First-principles data

compound & symmetry & case & theory & result \\
\hline
RuNiSrSi$_2$ & F222 & - & vdW-DF3-opt2 & average DOS within approximately ±0.4 eV of the Fermi level 0.450 states/eV per atom \\
GaIn$_3$Se$_4$ & R3m & (0001)-plane biaxial strain: +3% & r2SCAN+D3(BJ) & volume 29 A^3/atom \\